{"formula": "phosphorus diffusion along the (001) Σ5 twist boundary in fcc Rh", "xc": "DFT (r2SCAN)", "remark": "this method missed its lab check", "energy difference between substitutional P and the most stable state of P there [eV]": 0.02, "excess energy of the P_Rh–V_Rh defect complex over the most favorable P state there [eV]": 0.78, "E(P interstitial or interstitialcy) − E(most stable P state there) [eV]": 0.00}